DFT results

Formula  Symmetry  System  Functional  Remark  Result
orthorhombic Zr₂WO₁₂P₂  -  Al(Zr)  HSE06  further charges may be stable  (0/-) thermodynamic transition level above the valence band edge 1.00 eV; (0/-) thermodynamic transition level below the conduction band edge 4.27 eV
Ga₀.₇₅₄In₀.₂₄₆P  #216  substitutionally disordered alloy  r²SCAN+rVV10  -  mean nearest-neighbor In–P bond distance 2.51 Å; mean nearest-neighbor Ga–P bond distance 2.37 Å
ordered Sr₀.₂₅Ca₀.₇₅HfO₃  #6  V(Ca), Wyckoff position 1b at (0.5, 0.5, 0.41), most favourable chemical potential limit for the defect  r²SCAN with HSE06 band edges  -  formation energy in the +4 charge state with the Fermi level at the valence band maximum 1.04 eV; formation energy in the +2 charge state with the Fermi level at the valence band maximum 1.68 eV; formation energy in the +1 charge state with the Fermi level at the valence band maximum 2.90 eV; formation energy in the 0 charge state with the Fermi level at the valence band maximum 4.21 eV; formation energy in the -1 charge state with the Fermi level at the valence band maximum 4.85 eV; formation energy in the -2 charge state with the Fermi level at the valence band maximum 6.19 eV
Ge2ON2  Cmc21  Sb on Ge's site  r²SCAN with HSE06 band edges  -  (+/0) thermodynamic transition level above the valence band edge 3.17 eV; (+/0) thermodynamic transition level below the conduction band edge 1.26 eV; (0/-) thermodynamic transition level above the valence band edge 3.22 eV; (0/-) thermodynamic transition level below the conduction band edge 1.21 eV
Tl₂SiS₃  #2  V(S), Wyck. 2i, x/a = 0.13, y/b = 0.51, z/c = 0.23  r²SCAN+rVV10 with HSE06 band edges  further charges may be stable  zero-phonon line for electron capture in charge state +1 1.79 eV; reorganization energy for electron capture by the q = +1 defect 0.89 eV; average phonon energy for electron capture in charge state +1 32 meV; classical electron capture barrier ΔEb (initial charge +1) 0.23 eV; emission peak energy for radiative electron capture in charge state +1 0.90 eV; emission FWHM at 300 K for electron capture in charge state +1 0.54 eV
CaSn2O3  Pnma  -  r²SCAN+rVV10  -  dNN(Sn–O) 2.05 Å; dNN(Ca–O) 2.31 Å
(110) inverse perovskite Sr₃GeO surface  #62  terminated by half a layer of Sr₄Ge₂, with Sr beneath, from the bulk band edges  r²SCAN+rVV10  -  electron affinity χ 1.86 eV
clinoenstatite (MgSiO3)  P21/c  O vacancy, site 4e at 0.39 0.22 0.51, in the growth that favours it most  r²SCAN with HSE06 band edges  further charges may be stable  ΔHf (EF = E_VBM + Eg/2) 1.35 eV